Calculated properties

compound, case, functional, remark, isotropic ³¹P hyperfine coupling a [MHz], axial ³¹P hyperfine coupling b (A∥ = a + 2b) [MHz]
zinc-blende indium phosphide, "Si incorporated on the P sublattice (Si(P)), charge 0, spin 1/2, about Cs symmetry, nucleus: P with 4 In at 2.56 to 2.59 Å, 4.14 Å from the atom with the most spin, mean of 2 alike", HSE, sensitive to the k-mesh; the isotropic part lacks core polarization, 24.5, 22.0
cubic gallium phosphide, "Si-Te pair (Si(Ga)–Te(P)), charge +1, spin 1/2, about C3v symmetry, nucleus: P with 4 Ga at 2.36 to 2.37 Å, 5.88 Å from the atom with the most spin, mean of 6 alike", HSE, "this charge is never the stable one; rough, as it's sensitive to the k-mesh; the isotropic part lacks core polarization", 16.2, 0.99